Computed values

the hafnium tin oxide Hf3SnO8 (Pmm2) was studied in WC (remark: doubtful: it includes the strain energy of another functional's geometry), where its energy of formation equals -3.13 eV per atom. Within rev-vdW-DF2, TiSSe (P3m1) is found to have an energy of formation of -1.35 eV per atom.